First-principles data

When ordered CdS0.8Se0.2 (space group Imm2) (uniaxially strained by +2.4% along [001]) is calculated with PBEsol, the a is 4.118 Å, the b-axis lattice constant is 20.60 Å, the c-axis length is 6.020 Å, the calculated density is 5.002 g cm⁻³, the mean nearest-neighbor separation is 2.538 Å and the shortest Se–neighbor distance in the first coordination shell is 2.623 Å.